{"formula": "elementary step SiF₂I₂* → SiFI₂* + F* at the Co/Si-terminated (110) surface of CoSi₂", "xc": "optB88-vdW//rev-vdW-DF2", "remark": "not checked against measurements", "surface reaction energy ΔE, each adsorbate in its own cell [eV]": -0.74}
{"formula": "otherwise unpassivated Ge(001)-(2×1)", "case": "reaction Al(CH3)2* → AlCH3* + CH3* (decomposition of an adsorbed fragment; the group's CH3 moves to a surface Ge atom that is three or more bonds from its site, and its Al atom bonds to a surface Ge atom that is two bonds from its site) at the two atoms of one dimer (Ge-Al(CH3)2 and Ge-CH3), 2.56 nm² simulation cell", "xc": "RPBE//r2SCAN+rVV10", "remark": "not checked against measurements", "ΔE_rxn, product at the best site found [eV]": -0.43}
{"formula": "N₂H₄* → NH₂NH* + H* on acac-precovered Ir(111) (3.1 acac/nm²)", "case": "1.61 nm² cell, acac: acetylacetonate", "xc": "optB88-vdW//rev-vdW-DF2", "remark": "not checked against measurements; the layer rearranges into a higher form than its reference, and a lower one may exist; the layer rearranges into a lower form than its reference; the layer has a lower arrangement that the search missed; the search may have missed a lower arrangement of the layer", "surface reaction energy ΔE, each adsorbate in its own cell [eV]": 0.37}
{"formula": "the reaction NiCl* → Ni* + Cl* on Ni-terminated δ-Ni2Si(100) (axes b < a < c) precovered with 15.3 Si per nm²", "case": "1.05 nm² cell", "xc": "optB88-vdW//rev-vdW-DF2", "remark": "this method puts whole depositions too far uphill; a bond is so stretched that an adsorbate may be little more than its pieces", "surface reaction energy ΔE, each adsorbate in its own cell [eV]": -0.33}
{"formula": "the reaction Mo((CH3)3CN)2(N(CH3)2)2* + H* → Mo((CH3)3CN)2(N(CH3)2)* + HN(CH3)2* on Si-terminated hexagonal MoSi2(10-11)", "xc": "rev-vdW-DF2", "remark": "this method puts whole depositions too far uphill", "surface reaction energy ΔE, each adsorbate in its own cell [eV]": -1.45}
{"formula": "hydroxylated monoclinic HfO2(-111), with 2.3 terminal OH, 2.3 bridging OH and 2.3 H2O per nm²", "case": "reaction O-H* + BCl3 → O-BCl2* + HCl (first ligand exchange), 1.31 nm² cell", "xc": "RPBE//r2SCAN+rVV10", "remark": "not checked against measurements; other bonds change too", "energy of the separated products relative to the separated reactants [eV]": -0.63}
{"formula": "SiH₃Cl* → SiH₃* + Cl*, Ni/Si-terminated NiSi(111), 1.3 iPr-amd nm⁻² precoverage", "case": "1.54 nm² cell, iPr-amd: N,N'-diisopropylacetamidinate", "xc": "optB88-vdW//rev-vdW-DF2", "remark": "not checked against measurements; an adsorbed state may be short-lived", "surface reaction energy ΔE, each adsorbate in its own cell [eV]": -1.08}
{"formula": "silicon oxycarbide (amorphous, 9 at% C, 0 at% H, model formula Si₄₂C₁₀O₆₄)", "case": "reaction Si-C + HBr → Si-Br + H-C of one molecule with one Si-C bond, at a representative 1.85 Å Si–C bond, with the attacked Si coordinated by 3 O and 1 C, and the leaving C by 4 Si at 106°, 114° and 122° to that bond", "xc": "r2SCAN on r2SCAN+rVV10 geometries", "remark": "the same calculation in r2SCAN+rVV10 missed its lab check on reaction energies; the glass is a bond-switching model", "reaction energy relative to the gas-phase molecule and the pristine glass (negative = exothermic) [eV]": 0.16}
{"formula": "decomposition of surface-bound SiHCl₃ to surface-bound SiHCl₂ and Cl on Si-terminated Mo₃Si(110) bearing an Cl precoverage of 8.9 per nm²", "case": "periodic surface cell of 1.35 square nanometres", "xc": "optB88-vdW//rev-vdW-DF2", "remark": "not checked against measurements; the layer rearranges into a higher form than its reference, and a lower one may exist", "surface reaction energy ΔE, each adsorbate in its own cell [eV]": 2.27}
{"formula": "cleavage of adsorbed SiH₃CH₃ to adsorbed SiH₂CH₃ plus adsorbed H on Ru/Si-terminated CsCl-type RuSi(110) precovered to 2.1 tmm per nm²", "case": "0.97 nm² cell, tmm: trimethylenemethane", "xc": "rev-vdW-DF2", "remark": "not checked against measurements; it may split as it lands", "surface reaction energy ΔE, each adsorbate in its own cell [eV]": -0.14}
{"formula": "clean Ga-adatom GaN(0001̄)-(2×2) surface", "case": "reaction Zn(C2H5)2(g) → ZnC2H5* + C2H5* (dissociative adsorption; ZnC2H5 goes to the N rest atom and C2H5 to the Ga adatom) at an adatom and the nearest rest atom (bare Ga and bare N), 1.05 nm² simulation cell", "xc": "rev-vdW-DF2//r2SCAN+rVV10", "remark": "not checked against measurements", "reaction energy ΔE, separated reactants → product [eV]": -3.34}
{"formula": "surface step CHCHCHCHCC* + O* → CCHCHCHCC* + OH* on the (100) face of rhodium", "xc": "RPBE//rev-vdW-DF2", "remark": "not checked against measurements", "surface reaction energy ΔE, each adsorbate in its own cell [eV]": -0.41}
{"formula": "Pt(111) clean surface", "case": "reaction F* + SiF3* → SiF4 (ligand's removal by a reducing agent's fragment; following SiF4 → SiF3* + F*; the grafted Si is bonded to one Pt of the surface), 1.07 nm² simulation cell", "xc": "RPBE//r2SCAN+rVV10", "remark": "not checked against measurements; its electronic state is in doubt", "ΔE to the non-interacting products (reaction energy) [eV]": -1.56, "reaction energy with products still adsorbed [eV]": 0.06}
{"formula": "the reaction NH2* + O* → NH* + OH* on Sc/Si-terminated ScSi(010) (axes c < a < b)", "xc": "rev-vdW-DF2", "remark": "not checked against measurements", "surface reaction energy ΔE, each adsorbate in its own cell [eV]": 0.69}
{"formula": "hydroxylated (0001) surface of α-Al₂O₃ with a bridging OH density of 15.3 nm⁻²", "case": "reaction O-H* + O-HfCl3* → (O)2HfCl2* + HCl (later ligand exchange; following O-H* + HfCl4 → O-HfCl3* + HCl; the grafted Hf is bonded to one O and two OH of the surface), 1.37 nm² simulation cell", "xc": "ωB97M-V//r2SCAN+rVV10", "remark": "not checked against measurements", "best-site reaction energy, products separated [eV]": 1.60}
{"formula": "surface step CH₂CHCO* + O* → CHCHCO* + OH* on the (111) face of nickel", "xc": "r2SCAN+rVV10//rev-vdW-DF2", "remark": "not checked against measurements", "surface reaction energy ΔE, each adsorbate in its own cell [eV]": -0.16}
{"formula": "reaction CCCCC* → CCC* + C2* on Al/Cu-terminated η2-CuAl(001) (axes b < c < a)", "xc": "r2SCAN+rVV10//rev-vdW-DF2", "remark": "not checked against measurements", "surface reaction energy ΔE, each adsorbate in its own cell [eV]": 0.95}
{"formula": "adsorbed HI splitting into H* and I* on the Al/Rh-terminated RhAl (110) facet precovered with 4.9 I per nm²", "case": "periodic surface cell of 1.01 square nanometres", "xc": "RPBE//rev-vdW-DF2", "remark": "not checked against measurements; an adsorbed state may be short-lived", "surface reaction energy ΔE, each adsorbate in its own cell [eV]": -0.77}
{"formula": "surface reaction H₂(ad) → 2 H(ad) on Ru(0001) with coadsorbed CH₂CHCH₂ (2.9 nm⁻²)", "case": "periodic surface cell of 1.02 square nanometres", "xc": "RPBE//rev-vdW-DF2", "remark": "not checked against measurements", "surface reaction energy ΔE, each adsorbate in its own cell [eV]": -0.56}
{"formula": "Ge(001)-(2×1):Cl", "case": "reaction Ge2H6(g) + Cl* → GeH3* + GeH3Cl(g) (exchange with a surface group; the two bonds swap partners) at a surface Sn atom next to Ge, 2.56 nm² simulation cell", "xc": "RPBE//r2SCAN+rVV10", "remark": "not checked against measurements; other bonds change too", "overall reaction energy, from separated reactants to separated products [eV]": -0.22, "reaction energy ΔE, separated reactants → adsorbed products (before desorption) [eV]": 0.69, "energy required to desorb the gaseous product [eV]": -0.91}
{"formula": "organosilicate glass (SiCOH) with one methyl group to each Si (modelled as Si22C22O33H66)", "case": "reaction Si-CH3 + CH3OH → Si-OCH3 + CH4 of one molecule with one Si-CH3 bond, at one 1.86 Å bond picked as typical, with the attacked Si bonded to 2 O and 2 C, and the leaving C to 3 H and 1 Si at angles of 110°, 111° and 112° to the bond", "xc": "r2SCAN+rVV10", "remark": "this method missed its lab check on reaction energies; the glass is a bond-switching model", "overall reaction energy from the separated molecule and glass to the reacted glass and gaseous by-product (negative if exothermic) [eV]": -1.31}
{"formula": "reaction Mo((CH3)3CN)2(NH2)* → Mo((CH3)3CN)(NH2)* + (CH3)3CN* on Mo/N-terminated β-Mo2N(001)", "xc": "RPBE//rev-vdW-DF2", "remark": "this method puts whole depositions too far uphill; the program warned about an electronic state", "surface reaction energy ΔE, each adsorbate in its own cell [eV]": -0.06}
{"formula": "boron-doped amorphous silica (4 B per 15 Si, Si₃₀B₈O₇₂ supercell)", "case": "reaction B-O + H2 → B-H + H-O of one molecule with one B-O bond, at one 1.37 Å bond of the attacked BO3 unit, selected for low transition-state energy, the leaving O bridging 1 B and 1 Si at an angle of 125°", "xc": "r2SCAN on r2SCAN+rVV10 geometries", "remark": "the same calculation in r2SCAN+rVV10 missed its lab check on reaction energies; the glass is a bond-switching model; the attacked bond doesn't fully break", "reaction energy relative to the gas-phase molecule and the pristine glass (negative = exothermic) [eV]": 0.97}
{"formula": "Si(100)-(2×1), with one H on each dimer atom", "case": "etch step Cl(g) → Cl (on its neighbour Si), with the surface's Si-Si parted (the first reaction of Cl• near the Si-Si back bond of (*Si)2(*SiH)SiCl), 1.18 nm² cell", "xc": "RPBE//r2SCAN+rVV10", "remark": "not checked against measurements; the path was followed in a higher electronic state; without the halogen atom's spin-orbit coupling", "ΔE_rxn (separated reactants → product) [eV]": -1.20}
{"formula": "reaction NiH(tmeda)Cl* → Ni(tmeda)Cl* + H* on Al-terminated NiAl(100)", "case": "tmeda: tetramethylethylenediamine", "xc": "rev-vdW-DF2", "remark": "this method puts whole depositions too far uphill", "surface reaction energy ΔE, each adsorbate in its own cell [eV]": 0.10}
{"formula": "the reaction Ti(HN(CH3)2)CpN* → TiCpN* + HN(CH3)2* on N/Ti-terminated TiN(100)", "xc": "optB88-vdW//rev-vdW-DF2", "remark": "this method puts whole depositions too far uphill", "surface reaction energy ΔE, each adsorbate in its own cell [eV]": 0.09}
{"formula": "(100)-oriented Si₀.₅Ge₀.₅ with a 2×1 surface whose dimer atoms each carry one Cl", "case": "etch step (*Si)SiCl3 → *SiCl + SiCl2(g) (SiCl2 leaving; once the site has reacted with 2 HCl), at the Si coordinated before reaction to three Cl (2.04, 2.04, 2.04 Å) and one Si (2.38 Å), the 2.04 Å and 2.38 Å bonds breaking, 1.22 nm² cell", "xc": "RPBE//r2SCAN+rVV10", "remark": "r2SCAN+rVV10 missed its lab check on desorption; includes the strain of a crowded layer; may include the relief of strain in an etched pit; one random arrangement of the alloy", "reaction energy E_rxn with the separated products as the final state [eV]": 0.05, "E_des of the gaseous product [eV]": -0.41}
{"formula": "reaction cyclo[C(CH3)CH2CH2CHCH]* → MeCpH* + H* on Al-terminated D023-ZrAl3(110)", "case": "MeCpH: 1-methylcyclopentadiene", "xc": "optB88-vdW//rev-vdW-DF2", "remark": "not checked against measurements", "surface reaction energy ΔE, each adsorbate in its own cell [eV]": 0.30}
{"formula": "NH₃(ads) → NH₂(ads) + H(ads) on Mo(321) at a (CH₃)₃CN precoverage of 3.0 nm⁻²", "case": "periodic surface cell of 1.67 square nanometres", "xc": "RPBE//rev-vdW-DF2", "remark": "not checked against measurements; the layer rearranges into a lower form than its reference; the layer has a lower arrangement that the search missed; the search may have missed a lower arrangement of the layer", "surface reaction energy ΔE, each adsorbate in its own cell [eV]": -1.35}
{"formula": "Nb(110) clean surface", "case": "reaction WCl5 → WCl4* + Cl* (dissociative adsorption), 1.23 nm² simulation cell", "xc": "rev-vdW-DF2//r2SCAN+rVV10", "remark": "not checked against measurements; other bonds change too", "reaction energy ΔE, separated reactants → product [eV]": -7.94}
{"formula": "β-Si₃N₄(0001) with respective NH₂ and NH surface densities of 6.0 and 6.0 nm⁻²", "case": "reaction N-H* + N-Si(NH2)3* → (N)2Si(NH2)2* + NH3 (condensation; following N-H* + SiCl4 → N-SiCl3* + HCl and then N-SiCl3* + NH3 → N-SiCl2(NH2)* + HCl and then N-SiCl2(NH2)* + NH3 → N-SiCl(NH2)2* + HCl and then N-SiCl(NH2)2* + NH3 → N-Si(NH2)3* + HCl; the grafted Si is bonded to one NH of the surface), computational cell spanning 1.50 nm^2", "xc": "RPBE//r2SCAN+rVV10", "remark": "not checked against measurements; the by-product is still bonded", "ΔE_rxn to the adsorbed products, prior to product desorption [eV]": 2.24}
{"formula": "elementary step CH₃CCH* → CH₂CCH* + H* at the Hf/N-terminated (100) surface of HfN", "xc": "RPBE//rev-vdW-DF2", "remark": "not checked against measurements", "surface reaction energy ΔE, each adsorbate in its own cell [eV]": -0.09}